Computed values

Compound & Space group & Method & Cell volume per atom [Å^3/atom] \\
\hline
UCs$_2$S$_4$ & I4/mmm & r²SCAN & 33.8 \\
SrTiB4 & P6/mmm & MACE-MPA-0 (machine-learned potential) & 10.6 \\